Simulation summary

Crystal, Space group, Method, Extinction coefficient k of the film at 248 nm, Film refractive index at 248 nm
ScFeCo2, #225, "r2SCAN, with independent particles", 3.03, 2.25